Calculated properties

ordered Sn0.5Si0.5O2 [Cmmm], In_Sn defect, 1 in 4
functional: LAK
calculated widest band gap in the vicinity of the Fermi level: 3.631 eV
calculated energy of the lowest unoccupied state relative to the highest occupied state: 0.000 eV

SSe4Sn8Te3, freestanding sheet
functional: LDA
ΔE_f: -0.23 eV/atom

HfZrN2 [P-6m2], (11-20) surface, 9.5 Å film
functional: GGA-PBE
γ_surf: 2.44 J m⁻²

AuPdSn2 [P-3m1]
functional: PET-OMAD-S (machine-learned potential)
ΔE_f: -0.40 eV/atom

Al2AsSb [P3m1], neutral Sb-on-Al antisite (next to 1 As and 3 Sb), 36-atom cell, from the pure elements
functional: GGA-PBEsol
defect formation energy: 1.80 eV

Hf2N6TaZr3 [P3m1]
functional: r²SCAN
N(E) within ~0.4 eV of E_F: 0.274 states/eV per atom

GeSSe [P3m1], neutral S vacancy (site 2 of 2), 24-atom cell, from the pure elements
functional: LDA
remark: doubtful: it includes the strain energy of another functional's geometry
defect formation energy: 1.47 eV

BiSbSe3, freestanding sheet, under +1.5% of biaxial strain in its plane
functional: RPBE
remark: doubtful
electron affinity: 5.06 eV